DFT results

Q: What does r²SCAN give for Nb₂RhAu (P4/mmm)?
A: The interband ε2 (0.5 eV) is 85, the interband ε2 (0.75 eV) is 53, the interband ε2 (1 eV) is 52, the interband ε2 (1.25 eV) is 39, the interband ε2 (1.5 eV) is 34 and the interband ε2 (2 eV) is 27.

Task: estimate the r²SCAN result for Lu₂Nb₂O₇ (Fd-3m).
Answer: interband ε2 (3 eV) 0.38 and interband ε2 (5 eV) 4.5